{"compound": "parallel-oriented BN bilayer during a lateral shift of its top layer from Ab Bc to Ab Ca stacking", "system": "biaxially strained by -2%, stacking written from the bottom layer up, anion sites capitalized", "method": "optB86b-vdW", "remark": "not checked against measurements", "interlayer shear strength [MPa]": 269}
{"compound": "bilayer of GaSe-type Ga2SSe (Se-Ga-Ga-S from the bottom) on PtSe2 sliding from AbC AbbA to AbC BccB stacking", "system": "stacking sequence read from the bottom up, capital letters denote anions, lattice-matched by strain", "method": "DFT (LDA)", "remark": "not checked against measurements", "peak interlayer shear stress (out of AbC AbbA stacking) [MPa]": 432}